Simulation summary

Im-3m W(100) on Imm2 SrSi6N8(100), fit 3
functional: r2SCAN+rVV10 with HSE06 band edges
remark: this method failed a lab check: a barrier's change between two metals on one substrate
ΦBn: 1.68 eV
ΦBp: 2.76 eV